Computed values

SiO$_2$ on Si$_{0.5}$Ge$_{0.5}$(001) pseudomorphic to Si, O atom (bonded to 2 Si at 1.62 to 1.65 Å with an angle of 134°; 3.0 Å from the defect's centre; 1.4 Å into the amorphous SiO2 from the interface) at a Si dangling bond (backed by two Si and one Ge, a centre of the Pb family) with B in place of the Si (charge 0; 1.2 Å into the Si0.5Ge0.5 from the interface) in a stack by PBEsol ΔSCF on HSE06 geometries (remark: atoms' shifts narrowly missed their lab check; one small model of the interface; the alloy is an ordered stand-in) => core-level shift (CLS) of O 1s from its mean binding energy inside the pristine (defect-free) amorphous SiO$_2$ -0.93 eV, initial-state contribution to the O 1s core-level shift relative to the mean line position inside defect-free amorphous SiO$_2$ -0.07 eV, core-hole relaxation contribution to the O 1s chemical shift vs. the defect-free a-SiO$_2$ interior average -0.86 eV
wurtzite CoO(0001) with 5.7 bridging OH per nm² (a model of cobalt's native oxide), tetrakis(dimethylamido)hafnium adsorbed on a full inhibitor layer of aniline (bound by aniline + OH* → C6H6N* + H2O; 3.6 per nm²), less one molecule per cell,, 1.40 nm² cell, gas at 10 Pa by transition-state theory on optB88-vdW//r2SCAN+rVV10 (remark: not checked against measurements; this method nearly closes the oxide's gap; with estimated vibrations) => common logarithm of the fraction of sites occupied by the intact molecule at equilibrium at 250 °C, disregarding reactions -4.2
amorphous phase of In-Ga-Zn-O with 1:2:1 cation stoichiometry, O atom (bonded to 1 In, 1 Ga and 1 Zn; 3.22 Å from the defect) at interstitial H (charge -1; as H on metal; nearest metals Ga at 1.6 Å, Ga at 2.4 Å, Ga at 2.7 Å, Ga at 2.8 Å and Zn at 3.4 Å) by DFT (r2SCAN) (remark: such values missed their lab check; a learned potential made the glass; usually not the lowest form at this charge) => ¹⁷O NMR quadrupolar coupling parameter C_Q 5.97 MHz, electric-field-gradient (EFG) asymmetry η 0.21
otherwise uncovered silicon (001) surface with 2×1 periodicity, reaction SiH2* → SiH* + H* (decomposition of an adsorbed fragment; the group's H moves to a surface Si atom that is two bonds from its site) bridging the two atoms of one dimer (Si and Si), surface cell area 2.36 nm² by transition-state theory on r2SCAN+rVV10 (remark: this method missed its lab check on barriers; the path was followed in a higher electronic state) => base-10 logarithm of the barrier-crossing rate constant in s⁻¹ at 400 °C 5.3, base-10 logarithm of the barrier-crossing rate constant in s⁻¹ at 600 °C 7.0, base-10 logarithm of the barrier-crossing rate constant in s⁻¹ at 800 °C 8.2, base-10 logarithm of the barrier-crossing rate constant in s⁻¹ at 1000 °C 8.9